Calculated properties

Within HSE06, wurtzite GaN with Zn on 16.7% of the cation sites and Ti on 16.7% of the cation sites (stress-free, one quasi-random Ga32Zn8Ti8N48 cell, single domain) (remark: not checked against measurements) is found to have an e33 piezoelectric coefficient of 0.88 C/m2, an e31 piezoelectric coefficient of -0.37 C/m2, an e15 piezoelectric coefficient of -0.19 C/m2 and an effective thin-film piezoelectric coefficient e31,f of -0.67 C/m2.
polar orthorhombic (Pca21) ZrO2 with Ce on 12.5% of the cation sites, with the dopants filling adjacent cation planes in turn, normal to the polar phase's b axis (stress-free, Zr28Ce4O64 cell, single domain, axis 1 the long one and 3 along the polarization as counted from fluorite) was studied in r2SCAN (remark: not checked against measurements), where its e33 piezoelectric coefficient equals -1.70 C/m2, its e31 piezoelectric coefficient equals -1.73 C/m2, its e32 piezoelectric coefficient equals -1.71 C/m2, its e15 piezoelectric coefficient equals -0.23 C/m2 and its e24 piezoelectric coefficient equals 0.74 C/m2.
Pca2_1 HfO₂:(La,Si) with 6.25% La and 3.12% Si on the cation sublattice and 1.56% charge-compensating V_O on the O sublattice (stress-free, one quasi-random Hf29La2SiO63 cell, single domain, axis 1 the long one and 3 along the polarization as counted from fluorite) was studied in PBEsol (remark: not checked against measurements; a more distorted form of the stress-free polar phase is lower), where its e33 piezoelectric coefficient equals -1.15 C/m2, its e31 piezoelectric coefficient equals -1.21 C/m2, its e32 piezoelectric coefficient equals -1.14 C/m2, its e15 piezoelectric coefficient equals -0.09 C/m2 and its e24 piezoelectric coefficient equals 0.73 C/m2.
Within r2SCAN, wz-GaN with a cation-site Sc concentration of 50% ((0001) film at +1% biaxial strain, one quasi-random Ga24Sc24N48 cell, single domain) (remark: not checked against measurements) is found to have an e33 piezoelectric coefficient of 3.03 C/m2, an e31 piezoelectric coefficient of -0.56 C/m2, an e15 piezoelectric coefficient of -0.12 C/m2 and an effective thin-film piezoelectric coefficient e31,f of -3.35 C/m2.
polar orthorhombic (Pca21) ZrO₂ with Sc on 6.25% of the cation sites and compensating vacancies on 1.56% of the O sites ((111) film at -2% biaxial strain, one quasi-random Zr30Sc2O63 cell, single domain, axis 1 the long one and 3 along the polarization as counted from fluorite) was studied in PBEsol (remark: not checked against measurements), where its e33 piezoelectric coefficient equals -1.79 C/m2, its e31 piezoelectric coefficient equals -0.81 C/m2, its e32 piezoelectric coefficient equals -1.79 C/m2, its e15 piezoelectric coefficient equals -0.11 C/m2 and its e24 piezoelectric coefficient equals 0.79 C/m2.
Within r2SCAN, wz-GaN with a cation-site Y concentration of 33.3% ((0001) film at -1% biaxial strain, one quasi-random Ga32Y16N48 cell, single domain) (remark: not checked against measurements) is found to have an e33 piezoelectric coefficient of 1.56 C/m2, an e31 piezoelectric coefficient of -0.72 C/m2, an e15 piezoelectric coefficient of -0.44 C/m2 and an effective thin-film piezoelectric coefficient e31,f of -1.53 C/m2.
polar orthorhombic (Pca21) HfO2 with Si on 6.25% of the cation sites ((111) film at -2% biaxial strain, one quasi-random Hf30Si2O64 cell, single domain, axis 1 the long one and 3 along the polarization as counted from fluorite) was studied in PBEsol (remark: not checked against measurements), where its e33 piezoelectric coefficient equals -2.13 C/m2, its e31 piezoelectric coefficient equals -2.08 C/m2, its e32 piezoelectric coefficient equals -1.89 C/m2, its e15 piezoelectric coefficient equals -0.41 C/m2 and its e24 piezoelectric coefficient equals 0.94 C/m2.
polar orthorhombic (Pca21) Hf0.5Zr0.5O2 with Al on 6.25% of the cation sites and compensating vacancies on 1.56% of the O sites ((001) film at -3% biaxial strain, one quasi-random Hf15Zr15Al2O63 cell, single domain, axis 1 the long one and 3 along the polarization as counted from fluorite) was studied in LDA (remark: not checked against measurements), where its e33 piezoelectric coefficient equals -0.25 C/m2, its e31 piezoelectric coefficient equals 0.11 C/m2, its e32 piezoelectric coefficient equals -1.52 C/m2, its e15 piezoelectric coefficient equals 0.17 C/m2 and its e24 piezoelectric coefficient equals 1.13 C/m2.
Within r2SCAN, polar orthorhombic (Pca21) ZrO2 with Gd on 6.25% of the cation sites, Sc on 6.25% of the cation sites and compensating vacancies on 3.12% of the O sites (stress-free, one quasi-random Zr28Gd2Sc2O62 cell, single domain, axis 1 the long one and 3 along the polarization as counted from fluorite) (remark: not checked against measurements; a more distorted form of the stress-free polar phase is lower) is found to have an e33 piezoelectric coefficient of -1.02 C/m2, an e31 piezoelectric coefficient of -0.88 C/m2, an e32 piezoelectric coefficient of -1.60 C/m2, an e15 piezoelectric coefficient of -0.07 C/m2 and an e24 piezoelectric coefficient of 0.72 C/m2.
Within r2SCAN+rVV10, ZrO₂:Y (Pca2₁, Y on 12.5% of cation sites, 3.12% of O sites vacant for charge balance), dopants filling adjacent (010) cation planes in turn (stress-free, Zr28Y4O62 cell, single domain, axis 1 the long one and 3 along the polarization as counted from fluorite) (remark: not checked against measurements; the polar phase is strongly distorted; functionals disagree widely) is found to have an e33 piezoelectric coefficient of -0.40 C/m2.
ZrO₂:(Al,Ta) in the polar Pca2₁ phase, on 3.12% and 3.12% of cation sites respectively (stress-free, one quasi-random Zr30AlTaO64 cell, single domain, axis 1 the long one and 3 along the polarization as counted from fluorite) was studied in r2SCAN (remark: not checked against measurements), where its e33 piezoelectric coefficient equals -1.64 C/m2, its e31 piezoelectric coefficient equals -2.46 C/m2, its e32 piezoelectric coefficient equals -2.06 C/m2, its e15 piezoelectric coefficient equals -0.40 C/m2 and its e24 piezoelectric coefficient equals 0.83 C/m2.
wurtzite AlN co-doped with Mg (16.7% of cation sites) and Zr (16.7% of cation sites) ((0001) film at 0% biaxial strain, one quasi-random Al32Mg8Zr8N48 cell, single domain) was studied in r2SCAN+rVV10 (remark: not checked against measurements), where its e33 piezoelectric coefficient equals 2.37 C/m2, its e31 piezoelectric coefficient equals -0.70 C/m2, its e15 piezoelectric coefficient equals -0.31 C/m2 and its effective thin-film piezoelectric coefficient e31,f equals -1.93 C/m2.
Within LDA, wurtzite AlN with Mg on 25% of the cation sites and Ta on 12.5% of the cation sites ((0001) film at 0% biaxial strain, one quasi-random Al30Mg12Ta6N48 cell, single domain) (remark: not checked against measurements) is found to have an e33 piezoelectric coefficient of 2.31 C/m2, an e31 piezoelectric coefficient of -0.62 C/m2, an e15 piezoelectric coefficient of -0.31 C/m2 and an effective thin-film piezoelectric coefficient e31,f of -1.89 C/m2.
polar orthorhombic Hf₀.₅Zr₀.₅O₂ (space group 29) with a cation-site Ge fraction of 6.25% ((111) film at +1% biaxial strain, one quasi-random Hf15Zr15Ge2O64 cell, single domain, axis 1 the long one and 3 along the polarization as counted from fluorite) was studied in LDA (remark: not checked against measurements), where its e33 piezoelectric coefficient equals -1.77 C/m2, its e31 piezoelectric coefficient equals -2.12 C/m2, its e32 piezoelectric coefficient equals -1.79 C/m2, its e15 piezoelectric coefficient equals -0.39 C/m2 and its e24 piezoelectric coefficient equals 0.81 C/m2.
polar orthorhombic HfO₂ (space group 29) with a cation-site Ce fraction of 12.5% ((001) film at 0% biaxial strain, one quasi-random Hf28Ce4O64 cell, single domain, axis 1 the long one and 3 along the polarization as counted from fluorite) was studied in r2SCAN+rVV10 (remark: not checked against measurements), where its e33 piezoelectric coefficient equals -1.56 C/m2, its e31 piezoelectric coefficient equals -1.48 C/m2, its e32 piezoelectric coefficient equals -1.38 C/m2, its e15 piezoelectric coefficient equals -0.17 C/m2 and its e24 piezoelectric coefficient equals 0.64 C/m2.
wurtzite GaN co-doped with Ca (4.17% of cation sites) and Zr (4.17% of cation sites) (stress-free, one quasi-random Ga44Ca2Zr2N48 cell, single domain) was studied in LDA (remark: not checked against measurements), where its e33 piezoelectric coefficient equals 1.06 C/m2, its e31 piezoelectric coefficient equals -0.49 C/m2, its e15 piezoelectric coefficient equals -0.33 C/m2 and its effective thin-film piezoelectric coefficient e31,f equals -0.83 C/m2.
Within PBEsol, wz-GaN with a cation-site Sc concentration of 8.33% ((0001) film at +2% biaxial strain, one quasi-random Ga44Sc4N48 cell, single domain) (remark: not checked against measurements) is found to have an e33 piezoelectric coefficient of 1.30 C/m2, an e31 piezoelectric coefficient of -0.28 C/m2, an e15 piezoelectric coefficient of -0.18 C/m2 and an effective thin-film piezoelectric coefficient e31,f of -0.70 C/m2.
Within r2SCAN, polar orthorhombic (Pca21) HfO₂ with Sc on 6.25% of the cation sites and compensating vacancies on 1.56% of the O sites ((111) film at +1% biaxial strain, one quasi-random Hf30Sc2O63 cell, single domain, axis 1 the long one and 3 along the polarization as counted from fluorite) (remark: not checked against measurements) is found to have an e33 piezoelectric coefficient of -1.09 C/m2, an e31 piezoelectric coefficient of -2.07 C/m2, an e32 piezoelectric coefficient of -1.44 C/m2, an e15 piezoelectric coefficient of -0.34 C/m2 and an e24 piezoelectric coefficient of 0.60 C/m2.
wurtzite AlN with B on 6.25% of the cation sites (stress-free, one quasi-random Al45B3N48 cell, single domain) was studied in PBEsol (remark: not checked against measurements), where its e33 piezoelectric coefficient equals 1.53 C/m2, its e31 piezoelectric coefficient equals -0.61 C/m2, its e15 piezoelectric coefficient equals -0.30 C/m2 and its effective thin-film piezoelectric coefficient e31,f equals -1.07 C/m2.
Within HSE06, hexagonal wurtzite Al₀.₇₅Sc₀.₂₅N having Ca on 6.25% of its cation sites and compensating vacancies on 2.08% of its N sites (stress-free, one quasi-random Al33Sc12Ca3N47 cell, single domain) (remark: not checked against measurements) is found to have an e33 piezoelectric coefficient of 2.75 C/m2, an e31 piezoelectric coefficient of -0.56 C/m2, an e15 piezoelectric coefficient of -0.33 C/m2 and an effective thin-film piezoelectric coefficient e31,f of -2.12 C/m2.
Pca2_1 HfO₂:(Al,Ti) with 12.5% Al and 6.25% Ti on the cation sublattice and 3.12% charge-compensating V_O on the O sublattice (stress-free, one quasi-random Hf26Al4Ti2O62 cell, single domain, axis 1 the long one and 3 along the polarization as counted from fluorite) was studied in r2SCAN (remark: not checked against measurements; the polar phase is strongly distorted), where its e33 piezoelectric coefficient equals -2.09 C/m2, its e31 piezoelectric coefficient equals -2.38 C/m2, its e32 piezoelectric coefficient equals -1.57 C/m2, its e15 piezoelectric coefficient equals -0.36 C/m2 and its e24 piezoelectric coefficient equals 0.77 C/m2.
Within LDA, wz-AlN with a cation-site In concentration of 33.3% ((0001) film at -2% biaxial strain, one quasi-random Al32In16N48 cell, single domain) (remark: not checked against measurements) is found to have an e33 piezoelectric coefficient of 1.05 C/m2, an e31 piezoelectric coefficient of -0.75 C/m2, an e15 piezoelectric coefficient of -0.55 C/m2 and an effective thin-film piezoelectric coefficient e31,f of -1.07 C/m2.
Within LDA, wz-Al₀.₆₇Sc₀.₃₃N with a cation-site Y concentration of 8.33% ((0001) film at -2% biaxial strain, one quasi-random Al28Sc16Y4N48 cell, single domain) (remark: not checked against measurements) is found to have an e33 piezoelectric coefficient of 2.26 C/m2, an e31 piezoelectric coefficient of -0.74 C/m2, an e15 piezoelectric coefficient of -0.46 C/m2 and an effective thin-film piezoelectric coefficient e31,f of -2.16 C/m2.
ZrO₂ in the polar orthorhombic Pca2_1 structure with Y replacing 6.25% of the cations and O vacancies on 1.56% (compensating) and 3.12% (uncompensated) of the O sites (stress-free, one quasi-random Zr30Y2O61 cell, single domain, axis 1 the long one and 3 along the polarization as counted from fluorite) was studied in r2SCAN (remark: not checked against measurements), where its e33 piezoelectric coefficient equals -1.50 C/m2, its e31 piezoelectric coefficient equals -1.22 C/m2, its e32 piezoelectric coefficient equals -1.52 C/m2, its e15 piezoelectric coefficient equals -0.16 C/m2 and its e24 piezoelectric coefficient equals 0.72 C/m2.